Relaxed structures from a DFT study of these cases:
- bis(ethylcyclopentadienyl)ruthenium adsorbed on a full inhibitor layer of (dimethylamino)dimethyl(octyl)silane (bound by SiMe2(nOct)(NMe2) → SiC12H28N* + ½ H2; 1.9 per nm²) on bare Ru(0001)
- the reaction Ru(EtCp)2 → C14H17Ru* + H* (by C-H scission; Ru(EtCp)2 = bis(ethylcyclopentadienyl)ruthenium) at a full inhibitor layer of (dimethylamino)dimethyl(octyl)silane (bound by SiMe2(nOct)(NMe2) → SiC12H28N* + ½ H2; 1.9 per nm²) on bare Ru(0001)
- the reaction [C12H28NSi]* + Ru(EtCp)2 → EtCp* + [C12H28NSi]Ru(EtCp)* (Ru(EtCp)2 = bis(ethylcyclopentadienyl)ruthenium) at a full inhibitor layer of (dimethylamino)dimethyl(octyl)silane (bound by SiMe2(nOct)(NMe2) → SiC12H28N* + ½ H2; 1.9 per nm²) on bare Ru(0001)
- bis(ethylcyclopentadienyl)ruthenium adsorbed on a full inhibitor layer of (dimethylamino)dimethyl(octyl)silane (bound by SiMe2(nOct)(NMe2) → SiC12H28N* + ½ H2; 1.9 per nm²), less one molecule per cell, on bare Ru(0001)
- the reaction Ru(EtCp)2 → C14H17Ru* + H* (by C-H scission; Ru(EtCp)2 = bis(ethylcyclopentadienyl)ruthenium) at a full inhibitor layer of (dimethylamino)dimethyl(octyl)silane (bound by SiMe2(nOct)(NMe2) → SiC12H28N* + ½ H2; 1.9 per nm²), less one molecule per cell, on bare Ru(0001)
- the reaction [C12H28NSi]* + Ru(EtCp)2 → EtCp* + [C12H28NSi]Ru(EtCp)* (Ru(EtCp)2 = bis(ethylcyclopentadienyl)ruthenium) at a full inhibitor layer of (dimethylamino)dimethyl(octyl)silane (bound by SiMe2(nOct)(NMe2) → SiC12H28N* + ½ H2; 1.9 per nm²), less one molecule per cell, on bare Ru(0001)

They can include metastable forms and reference structures, such as a clean host or a free molecule. Learned potentials proposed many of the starting structures, and made any amorphous part.

A slab (C38H74N2Ru101Si2), relaxed in r2SCAN+rVV10 with the first 50 atoms held:
217
Lattice="13.485 0 0 -6.7425 11.6784 0 0 0 30" pbc="T T F"
Ru 0 1.557 6
Ru 2.697 1.557 6
Ru 5.394 1.557 6
Ru 8.091 1.557 6
Ru 10.788 1.557 6
Ru -1.349 3.893 6
Ru 1.348 3.893 6
Ru 4.045 3.893 6
Ru 6.742 3.893 6
Ru 9.439 3.893 6
Ru -2.697 6.229 6
Ru 0 6.229 6
Ru 2.697 6.229 6
Ru 5.394 6.229 6
Ru 8.091 6.229 6
Ru -4.046 8.564 6
Ru -1.349 8.564 6
Ru 1.348 8.564 6
Ru 4.045 8.564 6
Ru 6.742 8.564 6
Ru -5.394 10.9 6
Ru -2.697 10.9 6
Ru 0 10.9 6
Ru 2.697 10.9 6
Ru 5.394 10.9 6
Ru 1.348 0.779 8.126
Ru 4.045 0.779 8.126
Ru 6.742 0.779 8.126
Ru 9.439 0.779 8.126
Ru 12.136 0.779 8.126
Ru 0 3.114 8.126
Ru 2.697 3.114 8.126
Ru 5.394 3.114 8.126
Ru 8.091 3.114 8.126
Ru 10.788 3.114 8.126
Ru -1.349 5.45 8.126
Ru 1.348 5.45 8.126
Ru 4.045 5.45 8.126
Ru 6.742 5.45 8.126
Ru 9.439 5.45 8.126
Ru -2.697 7.786 8.126
Ru 0 7.786 8.126
Ru 2.697 7.786 8.126
Ru 5.394 7.786 8.126
Ru 8.091 7.786 8.126
Ru -4.046 10.121 8.126
Ru -1.349 10.121 8.126
Ru 1.348 10.121 8.126
Ru 4.045 10.121 8.126
Ru 6.742 10.121 8.126
Ru 5.381 1.544 10.227
Ru 2.697 1.551 10.243
Ru 10.79 1.552 10.243
Ru 1.348 3.892 10.235
Ru -2.689 6.23 10.244
Ru 0.005 6.216 10.247
Ru 2.704 6.214 10.226
Ru 5.387 6.234 10.248
Ru -1.36 8.576 10.227
Ru 1.342 8.568 10.226
Ru 4.066 8.572 10.236
Ru -0.006 1.558 10.25
Ru 8.093 1.557 10.257
Ru -1.338 3.897 10.259
Ru 4.029 3.903 10.251
Ru 6.741 3.883 10.257
Ru 9.44 3.905 10.266
Ru 8.107 6.225 10.252
Ru -4.052 8.557 10.255
Ru 6.746 8.556 10.251
Ru -5.392 10.898 10.255
Ru -2.694 10.895 10.251
Ru -0.008 10.896 10.261
Ru 2.702 10.9 10.258
Ru 5.396 10.905 10.253
Ru 1.353 0.739 12.285
Ru 4.074 0.77 12.337
Ru 6.726 0.791 12.3
Ru 9.453 0.75 12.295
Ru 12.115 0.756 12.289
Ru 2.723 3.138 12.278
Ru 5.339 3.104 12.289
Ru 8.097 3.126 12.303
Ru 10.818 3.095 12.282
Ru -1.38 5.434 12.326
Ru 4.065 5.426 12.296
Ru 6.716 5.444 12.294
Ru -2.708 7.77 12.312
Ru 0.067 7.751 12.299
Ru 2.708 7.782 12.3
Ru 5.387 7.817 12.285
Ru 8.1 7.832 12.297
Ru -4.055 10.099 12.297
Ru 4.071 10.128 12.298
Ru 6.753 10.094 12.304
Ru 1.375 10.154 12.289
Ru 0.017 3.063 12.395
Ru -1.325 10.073 12.381
Ru 9.406 5.39 12.492
Ru 1.339 5.455 12.537
H -2.719 6.242 13.423
C 1.335 7.094 13.791
C 5.212 1.199 14.12
H 2.433 7.54 14.053
H 6.356 1.088 14.201
C 8.259 4.699 14.15
H 6.82 6.488 14.352
H 8.857 1.507 14.49
H 2.275 2.056 14.535
H 0.954 9.427 14.539
H 0.965 0.83 14.555
H 5.055 2.204 14.555
H 10.143 2.68 14.619
N 0.299 2.835 14.593
C 7.033 5.439 14.578
Si 0.928 4.562 14.687
N -1.065 10.073 14.704
H 0.935 7.216 14.796
H 12.173 1.53 14.949
C 1.284 1.822 14.939
H -1.021 7.979 14.891
H -2.635 8.673 14.949
H -4.27 10.533 14.853
H 0.766 11.155 14.894
C 8.233 3.488 15.015
C 9.217 2.36 15.102
H -1.681 3.257 15.147
C 0.36 10.164 15.099
C -0.928 2.493 15.313
H -1.377 5.403 15.26
C -1.602 8.82 15.269
Si -1.972 11.512 15.317
H 6.15 10.526 15.439
H 4.411 10.808 15.425
H 3.565 6.224 15.508
H 5.039 9.17 15.489
H 3.199 3.857 15.603
C 6.327 4.702 15.582
C -3.708 10.947 15.697
C -0.412 5.349 15.769
C 7.069 3.529 15.852
C 2.369 4.485 15.944
C 5.201 10.185 15.864
H 1.368 1.733 16.032
H 2.452 0.083 16.122
H 5.404 5.004 16.052
H -0.155 6.354 16.106
H 8.694 8.15 16.203
H 0.486 9.946 16.169
Ru 8.275 5.301 16.311
C 2.886 5.879 16.301
H 2.059 6.592 16.301
H -0.734 2.406 16.392
H -2.586 6.605 16.351
H -1.555 8.827 16.369
H 10.288 1.089 16.478
C 9.492 1.835 16.504
H 3 8.605 16.543
H -3.632 10.182 16.476
H 6.807 2.772 16.576
H -0.531 4.743 16.67
H 1.954 4.005 16.843
H 6.525 0.532 16.946
H 8.608 1.351 16.929
C -3.477 6.49 16.943
C 8.848 7.318 16.876
C 5.464 0.265 17.023
H 4.762 2.319 17.133
H 5.052 7.457 17.12
H 9.78 2.645 17.171
C 5.204 10.253 17.385
C 3.275 8.559 17.602
C 4.709 1.397 17.728
H -2.14 4.025 17.684
C 3.568 6.012 17.657
H -1.312 11.046 17.657
H 5.488 11.262 17.704
H 3.644 1.149 17.787
H 4.321 5.226 17.79
C 7.899 6.816 17.815
C 4.221 7.382 17.831
H 5.983 9.588 17.776
H 3.135 10.693 17.778
C 9.791 5.473 17.929
H 6.918 7.219 18.005
C 3.858 9.907 18.026
H 2.341 8.386 18.154
H 0.622 1.102 18.437
H 2.824 5.849 18.447
H 0.587 2.868 18.482
C 10.811 4.534 18.489
C 8.477 5.677 18.454
H 2.807 3.087 18.734
H -1.129 6.025 18.801
H 4.658 7.459 18.835
C 0.294 1.965 19.025
C 5.243 1.663 19.134
H 6.333 1.771 19.084
H -0.798 1.946 19.059
H 10.304 3.758 19.069
H 3.97 9.923 19.116
H 8.015 5.078 19.225
H 5.065 3.795 19.322
C -1.67 5.272 19.378
H 5.06 0.774 19.748
C 4.656 2.903 19.81
C 3.13 2.986 19.774
H -0.94 4.58 19.803
H 2.697 0.875 19.909
H -2.178 5.782 20.198
H 2.812 3.909 20.274
C 2.423 1.803 20.424
C 0.899 1.927 20.425
H 4.999 2.938 20.85
H 0.473 1.083 20.975
H 0.61 2.83 20.975
H 2.778 1.695 21.456

A slab (C24H56N2Ru100Si2), relaxed in r2SCAN+rVV10 with the first 50 atoms held:
184
Lattice="13.485 0 0 -6.7425 11.6784 0 0 0 27.5" pbc="T T F"
Ru 0 1.557 6
Ru 2.697 1.557 6
Ru 5.394 1.557 6
Ru 8.091 1.557 6
Ru 10.788 1.557 6
Ru -1.349 3.893 6
Ru 1.348 3.893 6
Ru 4.045 3.893 6
Ru 6.742 3.893 6
Ru 9.439 3.893 6
Ru -2.697 6.229 6
Ru 0 6.229 6
Ru 2.697 6.229 6
Ru 5.394 6.229 6
Ru 8.091 6.229 6
Ru -4.046 8.564 6
Ru -1.349 8.564 6
Ru 1.348 8.564 6
Ru 4.045 8.564 6
Ru 6.742 8.564 6
Ru -5.394 10.9 6
Ru -2.697 10.9 6
Ru 0 10.9 6
Ru 2.697 10.9 6
Ru 5.394 10.9 6
Ru 1.348 0.779 8.126
Ru 4.045 0.779 8.126
Ru 6.742 0.779 8.126
Ru 9.439 0.779 8.126
Ru 12.136 0.779 8.126
Ru 0 3.114 8.126
Ru 2.697 3.114 8.126
Ru 5.394 3.114 8.126
Ru 8.091 3.114 8.126
Ru 10.788 3.114 8.126
Ru -1.349 5.45 8.126
Ru 1.348 5.45 8.126
Ru 4.045 5.45 8.126
Ru 6.742 5.45 8.126
Ru 9.439 5.45 8.126
Ru -2.697 7.786 8.126
Ru 0 7.786 8.126
Ru 2.697 7.786 8.126
Ru 5.394 7.786 8.126
Ru 8.091 7.786 8.126
Ru -4.046 10.121 8.126
Ru -1.349 10.121 8.126
Ru 1.348 10.121 8.126
Ru 4.045 10.121 8.126
Ru 6.742 10.121 8.126
Ru 5.384 1.547 10.227
Ru -0.005 1.561 10.25
Ru 8.098 1.561 10.243
Ru 10.789 1.551 10.243
Ru -1.338 3.899 10.249
Ru 1.349 3.895 10.243
Ru 0 6.219 10.24
Ru 2.699 6.215 10.231
Ru -1.358 8.575 10.227
Ru 1.342 8.566 10.231
Ru 4.064 8.568 10.236
Ru 2.7 1.557 10.258
Ru 4.034 3.898 10.266
Ru 6.743 3.89 10.257
Ru 9.433 3.893 10.256
Ru -2.699 6.234 10.258
Ru 5.396 6.233 10.256
Ru 8.089 6.227 10.253
Ru -4.05 8.565 10.256
Ru 6.747 8.558 10.254
Ru -5.392 10.899 10.261
Ru -2.695 10.899 10.258
Ru -0.007 10.896 10.262
Ru 2.702 10.897 10.25
Ru 5.393 10.899 10.254
Ru 12.11 0.745 12.279
Ru 1.36 0.756 12.287
Ru 6.748 0.807 12.304
Ru 9.455 0.773 12.295
Ru 2.711 3.123 12.303
Ru 5.383 3.118 12.309
Ru 8.118 3.133 12.3
Ru 10.761 3.118 12.286
Ru 4.097 5.434 12.31
Ru -1.393 5.454 12.295
Ru 6.742 5.45 12.309
Ru 9.444 5.452 12.308
Ru 0.061 7.743 12.314
Ru -2.7 7.76 12.294
Ru 2.703 7.782 12.306
Ru 5.415 7.794 12.297
Ru 8.102 7.777 12.309
Ru -4.06 10.112 12.301
Ru 4.056 10.128 12.298
Ru 6.75 10.105 12.303
Ru 1.38 10.157 12.289
Ru 4.08 0.776 12.354
Ru -0.02 3.065 12.383
Ru -1.325 10.08 12.384
Ru 1.309 5.457 12.529
C 1.344 7.066 13.807
C 5.282 1.2 14.108
H 2.437 7.518 14.068
H 6.426 1.059 14.197
H 3.805 5.502 14.549
H 0.887 9.329 14.542
H 1.514 1.491 14.566
H 5.156 2.203 14.554
N -0.061 2.895 14.571
Si 0.995 4.405 14.645
N -1.105 10.048 14.681
H 11.453 2.174 14.783
H 3.16 3.097 14.814
H 0.94 7.152 14.814
H -4.273 10.648 14.814
H -0.107 0.805 14.852
H -1.881 3.939 14.882
H -1.139 7.949 14.876
H -2.733 8.707 14.933
H 0.761 11.068 14.867
H 6.696 10.206 14.972
C 0.548 1.659 15.061
C 0.32 10.095 15.086
C -1.407 2.996 15.158
C -1.693 8.813 15.248
H 5.375 9.084 15.227
H 6.044 6.407 15.342
Si -1.947 11.526 15.306
C 2.661 3.877 15.414
H 5.459 4.014 15.627
C 3.598 5.075 15.556
C -3.72 11.083 15.654
H -0.758 5.83 15.831
C 6.121 9.688 15.751
H 2.476 0.287 15.985
H 7.582 8.132 15.992
H 0.721 1.706 16.145
C 0.175 5.326 16.094
H 3.092 5.885 16.094
C 4.937 4.781 16.213
H 0.43 9.893 16.159
H -1.36 2.921 16.252
C 5.838 6.004 16.344
H -1.644 8.82 16.347
H 5.588 10.449 16.333
H 2.474 3.43 16.402
H 0.852 6.067 16.525
H -3.731 10.368 16.482
C 7.034 8.842 16.625
H 6.809 5.686 16.745
H 4.451 7.619 16.725
H 6.563 0.526 16.938
H -0.046 4.604 16.886
C 5.512 0.225 17.014
H 7.79 9.486 17.085
H 4.792 2.249 17.192
H 4.761 4.359 17.21
C 5.256 7.091 17.246
H -1.24 10.98 17.612
C 6.297 8.095 17.735
H 3.663 1.049 17.772
C 4.726 1.311 17.752
H 4.791 6.616 18.12
H 0.632 0.684 18.386
H 0.549 2.449 18.383
H 7.031 7.563 18.352
H 5.812 8.828 18.392
H 2.719 2.872 18.75
H -0.827 1.505 18.942
C 0.263 1.553 18.94
C 5.207 1.539 19.182
H 6.292 1.687 19.176
H 4.935 3.659 19.427
H 5.031 0.626 19.761
C 3.022 2.759 19.797
H 2.693 0.626 19.88
C 4.548 2.736 19.874
H 2.652 3.653 20.312
C 2.353 1.529 20.401
C 0.827 1.571 20.356
H 0.431 0.715 20.91
H 0.473 2.466 20.881
H 4.857 2.754 20.925
H 2.684 1.422 21.44
